DFT results

Q: What does HSE06 (relaxed in HSE06) give for an O vacancy filled by one H in amorphous In-Ga-Zn oxide, In:Ga:Zn atomic ratio 5:1:3 (mean over sites, Fermi level at the conduction band minimum, against ½O2 and ½H2) (remark: a learned potential made the glass; not checked against measurements; some of its traps are shallow in r2SCAN, and may ionise in a larger cell)?
A: The formation energy (charge -1) is 4.86 eV.

Q: What does HSE give for the fluorine-on-oxygen substitutional defect in InGaZnO₄ (amorphous, 270 K/ps cooling) (at an O site originally bonded to Zn at 1.93 Å, In at 2.06 Å, In at 2.13 Å, Fermi level at the conduction band minimum, against ½F2 and ½O2) (remark: a learned potential made the glass; not checked against measurements; one site in one model)?
A: The formation energy (charge +1) is -1.54 eV and the formation energy (charge -1) is 0.63 eV.

Q: What does optB88-vdW//rev-vdW-DF2 give for Co(CH3N(CH2)CH2CH2N(CH3)CH3) adsorbed on Si-terminated CoSi2(111) (remark: the same calculation in rev-vdW-DF2 missed its lab check)?
A: The formation energy (against Co(s), CH4(g), NH3(g) and H2(g)) is 4.15 eV.

Q: What does rev-vdW-DF2 give for the MoO(NH)(OH)Cl₂ adsorbate on the mixed molybdenum/nitrogen termination of beta-Mo₂N(001) (remark: this method missed its lab check)?
A: The formation energy (against Mo(s), HCl(g), NH3(g), H2O(g) and H2(g)) is -5.86 eV.

Q: What does RPBE//rev-vdW-DF2 give for CH₂OH on the Si-terminated C49-TiSi₂(021) surface (a < c < b) (remark: the same calculation in rev-vdW-DF2 missed its lab check)?
A: The formation energy (against CH4(g), H2O(g) and H2(g)) is 1.26 eV.

Task: estimate the r²SCAN+rVV10//rev-vdW-DF2 result for the AlCl₄ adsorbate on the Al/Rh-terminated RhAl(110) facet (remark: the same calculation in rev-vdW-DF2 missed its lab check; some starts fell apart, so it may be short-lived).
Answer: formation energy (against Al(s), HCl(g) and H2(g)) -6.26 eV

Q: What does RPBE//rev-vdW-DF2 give for CHNH adsorbed on Ni-terminated δ-Ni2Si(100) (axes b < a < c) (remark: the same calculation in rev-vdW-DF2 missed its lab check)?
A: The formation energy (against CH4(g), NH3(g) and H2(g)) is 1.87 eV.

Task: estimate the rev-vdW-DF2 result for CH adsorbed on Rh(111) precovered with 23.8 B per nm² (1.01 nm² cell) (remark: this method missed its lab check on clean surfaces; the surface itself rearranges; the layer rearranges into a lower form than its reference).
Answer: formation energy (against CH4(g) and H2(g)) 0.39 eV and change in adsorption energy from the clean surface (positive if weaker) -0.20 eV

Task: estimate the RPBE//rev-vdW-DF2 result for CH adsorbed on Si-terminated NbSi2(10-12) (remark: the same calculation in rev-vdW-DF2 missed its lab check).
Answer: formation energy (against CH4(g) and H2(g)) 1.12 eV

Q: What does RPBE//rev-vdW-DF2 give for Mo(CO)2 adsorbed on Mo(110) precovered with 11.4 O per nm² (1.75 nm² cell) (remark: the same calculation in rev-vdW-DF2 missed its lab check on clean surfaces; the layer has a lower arrangement that the search missed)?
A: The formation energy (against Mo(s), CH4(g), H2O(g) and H2(g)) is 5.05 eV.

Q: What does optB88-vdW//rev-vdW-DF2 give for CH_ad on the Si-terminated (112) facet of tetragonal MoSi₂ in the presence of 7.3 preadsorbed silicon atoms per nm² (1.24 nm² cell) (remark: the same calculation in rev-vdW-DF2 missed its lab check on clean surfaces; the search may have missed a lower arrangement of the layer)?
A: The formation energy (against CH4(g) and H2(g)) is 1.08 eV.

Task: estimate the HSE result for one added water molecule (whole or as two hydroxyls) in amorphous In-Ga-Zn oxide (In:Ga:Zn = 1:2:1) (at a site beside a void where it rests at charge 0 as two hydroxyls, with O bonded to In at 2.12 Å, In at 2.13 Å, and O bonded to Ga at 1.92 Å, Ga at 1.99 Å, Fermi level at the conduction band minimum, against water vapour) (remark: a learned potential made the glass; not checked against measurements, and a related check on crystals missed; without dispersion; one site in one model; includes a lasting rearrangement of the glass).
Answer: formation energy (charge 0) -1.23 eV

Q: What does r²SCAN give for amorphous indium gallium zinc oxide (In:Ga:Zn = 1:1:2 in atomic ratio) with interstitial oxygen (at a site where it rests at charge 0 as a peroxide ion, with O bonded to Zn at 2.01 Å, In at 2.17 Å, and O bonded to Zn at 1.97 Å, In at 2.29 Å, Fermi level at the conduction band minimum, against ½O2) (remark: a learned potential made the glass; not checked against measurements, and a related check on crystals missed; one site in one model; includes a lasting rearrangement of the glass)?
A: The formation energy (charge -2) is -1.18 eV.

Q: What does r²SCAN give for amorphous Ga-Zn-O (Ga:Zn = 1:2) containing one interstitial N₂ molecule (at a site beside a void where it rests at charge 0 as an N2 molecule, with N bonded to Zn at 2.50 Å, and N bonded to no metal, Fermi level at the conduction band minimum, against N2 gas) (remark: a learned potential made the glass; not checked against measurements; without dispersion; one site in one model)?
A: The formation energy (charge 0) is 0.09 eV.

Task: estimate the optB88-vdW//rev-vdW-DF2 result for CH3C(CH2)CH2 adsorbed on Al-terminated RuAl(100) (remark: the same calculation in rev-vdW-DF2 missed its lab check).
Answer: formation energy (against CH4(g) and H2(g)) 2.33 eV

Q: What does RPBE//rev-vdW-DF2 give for CNH₂(ads) on NiSi₂(111) with Si termination (remark: the same calculation in rev-vdW-DF2 missed its lab check)?
A: The formation energy (against CH4(g), NH3(g) and H2(g)) is 3.03 eV.

Q: What does optB88-vdW//rev-vdW-DF2 give for Al/Ir-terminated IrAl(110) with adsorbed cyclo-CCH₂CH₂CHCHCHCH₂CH (remark: the same calculation in rev-vdW-DF2 missed its lab check)?
A: The formation energy (against CH4(g) and H2(g)) is 7.53 eV.

Task: estimate the RPBE//rev-vdW-DF2 result for CH₂OH/RhSi(011) (MnP-type, Si-terminated, axes b < a < c) (remark: the same calculation in rev-vdW-DF2 missed its lab check).
Answer: formation energy (against CH4(g), H2O(g) and H2(g)) 1.40 eV

Q: What does RPBE//rev-vdW-DF2 give for SiCl on Si-terminated HfSi(210) (b < c < a setting) (remark: the same calculation in rev-vdW-DF2 missed its lab check; some starts fell apart, so it may be short-lived)?
A: The formation energy (against SiH4(g), HCl(g) and H2(g)) is -0.73 eV.

Task: estimate the DD-PBE0 result for F_O in amorphous Ga-Zn oxide (Ga:Zn = 1:5) (at an O site originally bonded to Ga at 1.82 Å, Ga at 1.84 Å, Zn at 1.98 Å, Fermi level at the conduction band minimum, against ½F2 and ½O2) (remark: a learned potential made the glass; not checked against measurements; one site in one model; the ion has left its site, so it's more like an interstitial near a neutral vacancy).
Answer: formation energy (charge -1) -0.33 eV

Task: estimate the RPBE//rev-vdW-DF2 result for Al(C₂H₅)F adsorbed on the Al-terminated (110) surface of γ-TiAl (remark: the same calculation in rev-vdW-DF2 missed its lab check).
Answer: formation energy (against Al(s), CH4(g), HF(g) and H2(g)) -0.57 eV

Q: What does DD-PBE0 give for N_O in amorphous In-Zn oxide (In:Zn = 2:1) (at an O site originally bonded to In at 2.09 Å, In at 2.22 Å, In at 2.25 Å, Zn at 2.47 Å, Fermi level at the conduction band minimum, against ½N2 and ½O2) (remark: a learned potential made the glass; not checked against measurements, and a related check on crystals missed; a single hole may be bound too weakly; one site in one model)?
A: The formation energy (charge 0) is 4.72 eV.

Q: What does optB88-vdW//rev-vdW-DF2 give for CCO adsorbed on Cu(111) (remark: the same calculation in rev-vdW-DF2 missed its lab check)?
A: The formation energy (against CH4(g), H2O(g) and H2(g)) is 3.68 eV.

Task: estimate the optB88-vdW//rev-vdW-DF2 result for Ta(NH2)I adsorbed on N-terminated ε-TaN(10-11) (remark: the same calculation in rev-vdW-DF2 missed its lab check).
Answer: formation energy (against Ta(s), HI(g), NH3(g) and H2(g)) -3.39 eV